Computed values

Crystal	Space group	Case	Theory	V/N [Å^3/atom]
vanadium molybdenum nitride VMoN2	P-6m2	-	MACE-MPA-0 (machine-learned potential)	9.4
W7Ta	C2/m	-	EAM (force field)	16.1
YSeH	P-6m2	+1.5% biaxial strain in the (0001) plane	PET-OMat-S (machine-learned potential)	17.2
zirconium titanium oxide ZrTiO4	Cmmm	-0.8% biaxial strain in the (100) plane	PET-MAD-S 1.6 (machine-learned potential)	11.5